Simulation summary

According to SevenNet-0 (machine-learned potential), a (0 0 1) slab of GaMo4S8 (F-43m) (14.5 Å film) has a surface energy of 0.3 J m-2.
According to PBEsol, a V_Sc^{0} center (site 2 of 2) in ordered Sc0.6Al0.4N (R-3m) (40-atom cell) (remark: doubtful: the moment doesn't fit the electron count, so bands are partly filled on this k-mesh) has a total spin moment m_s of the cell of 1.426 μ_B and a largest atomic spin magnetic moment of 0.139 μ_B.
At the PBEsol level, Sc2PdPtSb2 (P-4m2) shows a crystallographic density D_x of 8.424 g/cm3, an average distance from each atom to its closest neighbor of 2.722 Å, an average nearest-neighbor distance around Pd (CN = 8) of 2.727 Å and an average nearest-neighbor distance around Pt (CN = 8) of 2.731 Å.
At the PBEsol level, a (1 0 0) slab of ordered Ga0.8Al0.2As (I-4) (18.0 Å film) shows a CBM depth below vacuum of 4.0 eV.
At the PBEsol level, a (0 1 0) slab of WTaO4 (Cmmm) (14.1 Å film) shows a surface energy of 1.4 J m-2.
According to LDA, a V_Ti^{0} center (site 2 of 2) in SnTi2Pb3O9 (P4mm) (30-atom cell) has a largest atomic spin magnetic moment of 0.000 μ_B.
At the LDA level, a sheet of GeBi2Te4 (R-3m) (1 layer) shows a calculated VBM–CBM gap of 1.0 eV. In the lab, bulk GeBi2Te4 (R-3m) shows a band gap of 0.18 eV.
According to PBEsol, a 2D form of ordered SnPtSe2.5S1.5 has a harmonic average of the effective mass of holes over crystal directions of 0.398 m0 and an enthalpy of mixing from the two-dimensional end members SnPtS4 and SnPtSe4 of the same structure type of 12.17 meV per atom.
According to r²SCAN, a (11-20) slab of AlTi (P-6m2) (7.1 Å film) has a WF of 3.4 eV.
At the PBE level, a Ti_Ga center in GaLiTe2 (R3m) (1 in 7) (remark: doubtful: it includes the strain energy of another functional's geometry) shows a substitution energy E_sub of -0.1 eV.
According to r²SCAN, a W_Ti center (site 2 of 3) in Ti3TaSi4 (Pmmm) (1 in 12) has an electronic DOS in a window of about ±0.4 eV centered on the Fermi energy of 0.525 states/eV per atom.
At the r2SCAN+D4 level, a N_i^{0} center in Au5Sb (R32) (24-atom cell, Au-rich) (remark: doubtful: it includes the strain energy of another functional's geometry) shows a formation energy of 3.0 eV.
According to rev-vdW-DF2, vanadium incorporated on the niobium sublattice in hexagonal NbSi2 (16.7% V) has an electronic DOS in a window of about ±0.4 eV centered on the Fermi energy of 0.345 states/eV per atom.
According to PBE, Si2GeC (P-4m2) has an electronic DOS in a window of about ±0.4 eV centered on the Fermi energy of 0.213 states/eV per atom.
According to r2SCAN+rVV10, an Al_Hg center (next to 3 Se and 1 Te) in ordered HgS0.2Se0.4Te0.4 (Cm) (1 in 15) has a calculated energy gap between occupied and unoccupied states of 0.000 eV.
According to HSE06@PBE, a Sn_As center in AgK2As (Cmcm) (25% Sn) has a calculated energy gap between occupied and unoccupied states of 0.633 eV, a total spin moment m_s of the cell of 1 μ_B and a largest atomic spin magnetic moment of 0.152 μ_B.
According to PBE, Al2YLaO6 (P4/mmm) has a calculated VBM–CBM gap of 3.1 eV.
At the r²SCAN level, a (1 1 0) slab of CsCl-type CuPd (10.5 Å film) shows a surface energy of 1.6 J m-2.
According to PBEsol, a 2D form of TiSSe has a calculated VBM–CBM gap of 0.0 eV.
According to vdW-DF-cx, a Br_S center (site 2 of 3) in ordered GaSe0.625S0.375 (P1) (1 in 6) (remark: doubtful: the moment doesn't fit the electron count, so bands are partly filled on this k-mesh) has a total spin moment m_s of the cell of 0.574 μ_B and a largest atomic spin magnetic moment of 0.093 μ_B.
At the PET-OMat-S+D3(BJ) (machine-learned potential) level, an In_Ge center in ordered CoGe0.25Si0.75 (R3) (1 in 4) shows a substitution energy E_sub of 1.6 eV.
According to r²SCAN, a Cd_Ga center in Ga2Y (P6/mmm) (1 in 16) has an electronic DOS in a window of about ±0.4 eV centered on the Fermi energy of 0.396 states/eV per atom.
According to PBE+D3(BJ), a 2D form of ordered TiCl1.5Br1.5 (R3) (2 layers) has a calculated VBM–CBM gap of 0.0 eV.
At the HSE06 level, a N_O center (site 1 of 2) in Y4AsO4Cl (P2/m) (25% N) (remark: doubtful) shows a calculated largest E_g near the Fermi energy of 1.265 eV, a total spin moment m_s of the cell of 0.493 μ_B and a largest atomic spin magnetic moment of 0.176 μ_B.
According to PBE0@PBE, CdZnTe2 (Pmn21) has a calculated VBM–CBM gap of 2.3 eV.
According to SevenNet-0 (machine-learned potential), HfZrPbSrO6 (I-4) has a maximum zone-centre phonon frequency ω_max of the modelled cell of 778.4 1/cm.
At the PBE level, a V_Sr^{0} center (18-fold site) in Al9Sr5 (R-3m) (28-atom cell) shows a mean outward relaxation of the nearest neighbours around the defect of 0.027 Å and a largest atomic shift in the host crystal of 0.187 Å.
At the BLYP level, a Li_Ni center in rutile NiF2 (P42/mnm) (1 in 8) (remark: not the ground state; doubtful: it includes the strain energy of another functional's geometry) shows a substitution energy E_sub of -2.7 eV.
At the PBE+D3(BJ) level, a 2D form of 1T-NbS2 (5 layers) shows a WF of 5.4 eV.
According to MACE-MPA-0 (machine-learned potential), Ta3Hf2C5 (I4/mmm) has an E_f of -0.8 eV/atom.
According to LDA, a sheet of MnPSe3 (R-3) (1 layer) (remark: not the ground state) has a WF of 5.0 eV.
According to PBE, Nb2SC MAX phase has an electronic DOS in a window of about ±0.4 eV centered on the Fermi energy of 0.440 states/eV per atom.